{"compound": "ScBr2I", "space_group": "C2/m, monoclinic", "system": "under biaxial strain of -1.2% in the (001) plane", "method": "HSE06+D3", "mean electron mass [m_e]": 1.15}
{"compound": "As2S2Se", "space_group": "R-3m, rhombohedral", "method": "rev-vdW-DF2", "mean electron mass [m_e]": 0.16}